First-principles data

Q: What does r²SCAN give for Bi3PbBa4O12 [R-3]?
A: The minimum ħω_p over polarizations is 2.02 eV, the median-to-maximum ratio of the plasma frequencies along the three principal axes is 0.69, the flat-surface solar absorptance is 66 %, the daylight transmittance at a film thickness of 200 nm is 25 %, the −ε_1/ε_2 at 555 nm is 0.00 and the reflectivity at 555 nm is 8 %.

Task: estimate the HSE06+D3 result for wurtzite CdS [P6_3mc].
Answer: calculated bandgap 2.3 eV
In experiments on it, the band gap is 2.42 eV (bulk).

Task: estimate the Meep, on r2SCAN result for BaTa3Nb5O14 [Pmc21] (gap: own, wavelength: 248, period: 100, width: 30, height: 150).
Answer: wire-grid polarizer extinction ratio at 248 nm 35.9 dB and optical transmission through the wire-grid polarizer (WGP) at 248 nm 40 %

Task: estimate the r²SCAN result for SnPdTm [Pnma].
Answer: density 10.22 g/cm^3, signed distance to the hull of all other phases (positive above) 18 meV/atom and DOS at the Fermi level 0.37 per eV per atom

Q: What does Boltzmann equation in PET-MAD, on a structure that the potential relaxed and DFT didn't give for Mg2K2SbAs [P4mm] (temperature: 300)?
A: The average phonon thermal conductivity at 300 K from Boltzmann transport with an ML potential is 3.03 W/(m K), the highest principal lattice thermal conductivity at 300 K from the Peierls–Boltzmann equation with a machine-learned force field is 3.94 W/(m K), the smallest principal value of the MLIP-based BTE lattice thermal conductivity tensor at 300 K is 1.22 W/(m K), the lattice thermal conductivity anisotropy ratio κ_max/κ_min at 300 K (BTE, machine-learned potential) is 3.24, the κ_L,avg (300 K, isotopically pure, BTE, MLIP) is 3.07 W/(m K) and the MLIP-BTE average phonon linewidth normalized by frequency at 300 K is 1.58 %.

Q: What does r²SCAN give for Tc3Ni [I4/mmm]?
A: The shear modulus μ is 127 GPa and the Young's modulus E is 334 GPa.

Task: estimate the r2SCAN+U result for Cs5NiO2(O2)2 [P1].
Answer: mean sound velocity (Debye average) 1.53 km s⁻¹, maximum sound velocity over all directions 3.63 km s⁻¹, min. single-crystal sound speed (all directions) 0.87 km s⁻¹, Z_ac (polycrystalline) 13.3 MRayl and minimum lattice thermal conductivity at 300 K (Cahill model) 0.37 W/(m K)

Q: What does GLLB-SC give for BaAs2O6 [P-31m]?
A: The calculated offset of the lowest direct bandgap above the fundamental bandgap with the GLLB-SC functional is 0.24 eV.

Q: What does r²SCAN give for RhLi4H4 [I4/m]?
A: The total magnetic moment per atom is 0.0 μB per atom.

Q: What does r²SCAN give for a (33-2)-oriented Ti4Sc10N15 surface [C2/m]?
A: The γ_surf is 1.3 J/m2.

Q: What does r²SCAN give for orthorhombic perovskite ZnGeO3?
A: The volume per atom is 9 Å^3/atom.

Q: What does r2SCAN+U give for MnFe2TiO6 [R-3]?
A: The formation enthalpy is -2.2 eV/atom.

Task: estimate the HSE06 result for Pt3CaO6 [Immm].
Answer: calculated bandgap 1.1 eV

Task: estimate the Boltzmann equation in r2SCAN+rVV10 result for In4AsP3 [P-43m] (temperature: 300).
Answer: direction-averaged lattice thermal conductivity κ_L at 300 K from dispersion-corrected r2SCAN 40.8 W/(m K), lattice contribution to the thermal conductivity along the least conducting axis at 300 K, calculated by solving the BTE with the r²SCAN functional 40.76 W/(m K), lattice thermal conductivity anisotropy ratio κ_max/κ_min at 300 K (BTE, r2SCAN) 1.00, mean phonon Γ/ω at 300 K (r2SCAN BTE) 0.62 % and wave-like tunneling fraction of the lattice thermal conductivity at 300 K from the Boltzmann transport equation with r2SCAN 0.46 %

Task: estimate the r2SCAN+rVV10, from the Fermi surface result for PtHfSb [F-43m].
Answer: average plasma frequency 4.07 eV

Q: What does r²SCAN give for Ni3Sb [Pm-3m]?
A: The fully quasi-harmonic mean linear thermal expansivity at T = 300 K computed with r2SCAN is 15.5 ×10⁻⁶ K⁻¹, the absolute ratio of negative- to positive-Grüneisen mode contributions to thermal expansion at 300 K, calculated with r²SCAN is 0.00 % and the Young's modulus times the square of the r2SCAN mean linear thermal expansion coefficient at 300 K is 37.6 J/(m³ K²).

Task: estimate the r²SCAN result for W2TaNaSi6N12 [P6_3/mcm].
Answer: total magnetic moment per atom 0.0 μB per atom

Q: What does r2SCAN+rVV10 give for Cd5SeS4 [R3m]?
A: The shear modulus μ is 16 GPa and the Young's modulus E is 43 GPa.

Task: estimate the r2SCAN+U result for PdFeNaO4 [P2/m].
Answer: largest local moment 4.03 μ_B, magnetisation μ_0M 0.00 T and energy of the lowest non-ferromagnetic order relative to the ferromagnetic state -5 meV per magnetic atom

Task: estimate the r²SCAN result for Sc3B4O [Imm2].
Answer: density 3.51 g/cm^3, signed distance to the hull of all other phases (positive above) 264 meV/atom, cohesion energy 6.21 eV/atom and DOS at the Fermi level 0.23 per eV per atom

Task: estimate the Boltzmann equation in r2SCAN+rVV10 result for alpha-MoO3 [Pnma].
Answer: wave-like tunneling fraction of the lattice thermal conductivity at 300 K from the Boltzmann transport equation with r2SCAN 3.62 %, lattice thermal conductivity anisotropy ratio κ_max/κ_min at 300 K (BTE, r2SCAN) 5.36, lattice contribution to the thermal conductivity along the least conducting axis at 300 K, calculated by solving the BTE with the r²SCAN functional 2.29 W/(m K), mean phonon Γ/ω at 300 K (r2SCAN BTE) 1.98 %, isotropic average of the lattice thermal conductivity tensor at 300 K (Boltzmann transport, r2SCAN meta-GGA) 8.14 W/(m K) and r²SCAN+rVV10 κ_l,avg at T = 300 K and grain size d = 20 nm 4.4 W/(m K)

Q: What does r2SCAN+rVV10 give for a (111)-oriented XeF2 surface [I4/mmm]?
A: The γ_surf is 0.2 J/m2.

Task: estimate the r2SCAN+U result for Nb2Cu3O8 [P-1].
Answer: B_0 121 GPa

Task: estimate the r2SCAN0 result for Al2WO6 [P6/mcc] (remark: without LO-TO splitting).
Answer: ω_max(Γ) 1006 cm-1

Task: estimate the GGA-PBEsol result for Cs3B7O12 [R3m].
Answer: volume per atom 14 Å^3/atom

Q: What does r2SCAN, from the Fermi surface give for Ti3In [Pm-3n]?
A: The average plasma frequency is 1.98 eV.

Q: What does Boltzmann equation in the hybrid HSE06 give for Pt2GeP2S [P2_1] (temperature: 300)?
A: The orientation-averaged phonon thermal conductivity at 300 K calculated with the HSE06 hybrid functional is 45.3 W/(m K), the phonon thermal conductivity κ_ph in the direction where it is lowest, from the Boltzmann equation with HSE06 at 300 K is 44.49 W/(m K), the ratio of maximum to minimum directional lattice thermal conductivity at 300 K from the Boltzmann transport equation with HSE06 is 1.04, the mean ratio of phonon linewidth to phonon frequency at 300 K from the Boltzmann equation with HSE06 force constants is 0.17 % and the coherence fraction κ_C/κ_L at 300 K (HSE06, BTE) is 0.11 %.

Q: What does GGA-PBEsol give for Sn5SiO3 [P2_1] (remark: without spin-orbit coupling)?
A: The calculated bandgap is 0.0 eV.

Task: estimate the r²SCAN result for a (110)-oriented In2PtRuMg2 surface [P4_2/nnm].
Answer: γ_surf 1.1 J/m2

Task: estimate the r2SCAN+rVV10 result for a (100)-oriented MoNb2Sb2AsTe4 surface [I-42m].
Answer: E_vac − E_F 4.5 eV

Q: What does r2SCAN with independent particles and HSE06's gap, at 589 nm give for Nb2CdTl4O8 [P-4]?
A: The birefringence at 589 nm (if below the direct band gap) is 0.151.

Task: estimate the r²SCAN result for Zn2TeS [I-42d].
Answer: volume per atom 24 Å^3/atom